HSE predicts that the point defect Ru_Zn in ordered ZnSe0.25S0.75 in P-43m, #215 (atomically ordered alloy) has a dNN(Ru–S) at q = -1 of 2.40 Å and a Δr(Ru) from the lattice site, q = -1 of 0.08 Å.